HSE06 gives a neutral missing Si atom ($\mathrm{v_{Si}}$) (site 3 of 5) in SnSi$_{3}$ [#115] (supercell size: 24 atoms, chemical potential limit: Sn-rich) (remark: doubtful: it includes the strain energy of another functional's geometry) an E$_{f}$ of 2.95 eV.
GGA-PBEsol predicts that a neutral missing Au atom ($\mathrm{v_{Au}}$) (4-fold site) in Sr$_{3}$Mg$_{2}$Au$_{4}$Ga$_{2}$ [#164] (33-atom simulation cell, with respect to the elemental phases) has an E$_{f}$ of 1.41 eV.
r²SCAN predicts that a neutral missing C atom ($\mathrm{Va_{C}}$) (next to 3 Ta and 3 V) in TaNb$_{3}$V$_{2}$C$_{3}$ [#156] (36-atom simulation cell, with respect to the elemental phases) has an E$_{f}$ of 3.26 eV.
r²SCAN gives a neutral In-on-Sb antisite ($\mathrm{In_{Sb}}$) (next to 1 Al and 3 In) in In$_{3}$Al$_{2}$AsSb$_{4}$ [#5] (30-atom simulation cell, with respect to the elemental phases) an E$_{f}$ of 1.90 eV.
PET-OMAD-S (machine-learned potential) gives a neutral missing C atom ($\mathrm{Va_{C}}$) (next to 5 Ta and 1 Ti) in Ta$_{3}$TiVC$_{5}$ [#107] (50-atom simulation cell, with respect to the elemental phases) an E$_{f}$ of 0.64 eV.
PET-OMAD-S (machine-learned potential) gives a neutral Se-on-S antisite (site 1 of 2) in Ge7S2Se2Te3 [Cm] (56-atom cell, from the pure elements) an E$_{f}$ of 0.01 eV.
mBEEF predicts that neutral H in an interstitial position ($\mathrm{H_{i}}$) in YCuS$_{2}$ [#14] (32-atom simulation cell, with respect to the elemental phases) (remark: doubtful: it includes the strain energy of another functional's geometry) has an E$_{f}$ of 1.42 eV.
BEEF-vdW gives a neutral missing Ga atom ($\mathrm{v_{Ga}}$) in ScGaN$_{2}$ [#166] (28-atom simulation cell, with respect to the elemental phases) an E$_{f}$ of 4.96 eV.
GGA-PBEsol predicts that a neutral Ag-on-Sn antisite in Ag7Sn [Fm-3m] (32-atom cell, Ag-rich) has an E$_{f}$ of 0.06 eV.
r²SCAN gives a neutral missing O atom ($\mathrm{v_{O}}$) (site 1 of 4) in ScInGe$_{2}$O$_{7}$ [#5] (33-atom simulation cell, with respect to the elemental phases) an E$_{f}$ of 3.82 eV.
optPBE-vdW gives a neutral missing S atom ($\mathrm{v_{S}}$) (site 5 of 6) in Cd$_{5}$Zn$_{3}$S$_{6}$Te$_{2}$ [#160] (48-atom simulation cell, with respect to the elemental phases) (remark: doubtful: it includes the strain energy of another functional's geometry) an E$_{f}$ of 2.05 eV.
HSE06 gives a neutral Zn vacancy in CaZnSn [F-43m] (24-atom cell, from the pure elements) (remark: doubtful: it includes the strain energy of another functional's geometry) an E$_{f}$ of 0.47 eV.
GGA-PBEsol predicts that a neutral missing Si atom ($\mathrm{v_{Si}}$) in Lu$_{2}$Si$_{2}$O$_{7}$ (lutetium pyrosilicate) [#14] (44-atom simulation cell, with respect to the elemental phases) has an E$_{f}$ of 15.80 eV.
r²SCAN gives a neutral missing Ca atom ($\mathrm{v_{Ca}}$) in Ca$_{2}$Pt$_{4}$Ga$_{3}$Al [#115] (30-atom simulation cell, with respect to the elemental phases) an E$_{f}$ of 3.34 eV.
GGA-PBEsol predicts that a neutral missing La atom ($\mathrm{v_{La}}$) in LaPd$_{7}$ [#225] (supercell size: 32 atoms, chemical potential limit: Pd-rich) has an E$_{f}$ of 1.61 eV.
HSE06 predicts that a neutral Pd-on-La antisite (8-fold site) in La2PdGe2 [C2/m] (30-atom cell, from the pure elements) (remark: doubtful: it includes the strain energy of another functional's geometry) has an E$_{f}$ of 1.84 eV.
LDA gives a neutral Ge-on-Sn antisite (site 1 of 2) in Ge2Si5C5Sn2 [R3m] (42-atom cell, from the pure elements) (remark: doubtful: it includes the strain energy of another functional's geometry) an E$_{f}$ of -0.60 eV.
r²SCAN predicts that neutral Cu in an interstitial position ($\mathrm{Cu_{i}}$) in Ge$_{5}$Si [#5] (supercell size: 48 atoms, chemical potential limit: Si-rich) has an E$_{f}$ of 1.10 eV.
MACE-MPA-0 (machine-learned potential) gives a neutral missing S atom ($\mathrm{v_{S}}$) (next to 2 Mn and 1 Ti) in a sheet of TiMn$_{2}$S$_{6}$ (27-atom simulation cell, with respect to the elemental phases) an E$_{f}$ of 1.14 eV.
HSE06 predicts that a neutral Te-on-Se antisite (site 2 of 4) in a sheet of Hf2PtSe4Te2 (27-atom cell, from the pure elements) has an E$_{f}$ of 0.68 eV.
r²SCAN gives a neutral missing O atom ($\mathrm{v_{O}}$) (site 1 of 3) in BaGeAs$_{2}$O$_{8}$ [#12] (36-atom simulation cell, with respect to the elemental phases) (remark: doubtful: two programs disagree under PBEsol) an E$_{f}$ of 2.44 eV.
r²SCAN gives a neutral missing C atom ($\mathrm{v_{C}}$) (site 3 of 7) in Ti$_{2}$Nb$_{3}$Ta$_{2}$C$_{7}$ [#8] (42-atom simulation cell, with respect to the elemental phases) an E$_{f}$ of 0.56 eV.
r²SCAN gives a neutral Sr vacancy in SrIr2B2 [Fddd] (30-atom cell, from the pure elements) an E$_{f}$ of 3.52 eV.
PET-OMAD-S (machine-learned potential) gives a neutral Al-on-Cu antisite in HfTiCo2Cu2Al2 [P-4m2] (32-atom cell, from the pure elements) an E$_{f}$ of 0.02 eV.
r²SCAN gives a neutral missing Zn atom ($\mathrm{v_{Zn}}$) (next to 7 Pt, 1 Rh and 4 Zn) in RhPt$_{5}$Zn$_{6}$ [#10] (24-atom simulation cell, with respect to the elemental phases) an E$_{f}$ of 2.10 eV.
HSE06 gives a neutral Si vacancy in Ti3Ni4Ge2Si2 [C2/m] (33-atom cell, from the pure elements) (remark: doubtful: it includes the strain energy of another functional's geometry) an E$_{f}$ of 3.27 eV.
HSE06+D3(BJ) predicts that a neutral missing Hf atom ($\mathrm{v_{Hf}}$) (site 2 of 3) in Hf$_{3}$ZrSe$_{7}$Te [#156] (36-atom simulation cell, with respect to the elemental phases) (remark: doubtful: it includes the strain energy of another functional's geometry) has an E$_{f}$ of 9.24 eV.
HSE06 gives a neutral missing La atom ($\mathrm{v_{La}}$) in La$_{2}$Au$_{2}$Al [#127] (30-atom simulation cell, with respect to the elemental phases) (remark: doubtful: it includes the strain energy of another functional's geometry) an E$_{f}$ of 2.93 eV.
GGA-PBEsol gives a neutral missing Co atom ($\mathrm{v_{Co}}$) (next to 11 Co and 1 Ta) in TaCo$_{8}$ [#139] (supercell size: 27 atoms, chemical potential limit: Ta-rich) an E$_{f}$ of 2.06 eV.
HSE06 gives a neutral B interstitial in CaPt3B [Pm] (30-atom cell, from the pure elements) (remark: doubtful: it includes the strain energy of another functional's geometry) an E$_{f}$ of 0.38 eV.
vdW-DF2 gives a neutral Sc-on-Ru antisite in ScNbRuRh [F-43m] (32-atom cell, from the pure elements) (remark: doubtful: it includes the strain energy of another functional's geometry) an E$_{f}$ of 2.21 eV.
r2SCAN+SOC predicts that a neutral Te vacancy (site 1 of 2) in Y6SbTe3S2 [C2/m] (36-atom cell, from the pure elements) (remark: doubtful: it includes the strain energy of another functional's geometry) has an E$_{f}$ of 3.87 eV.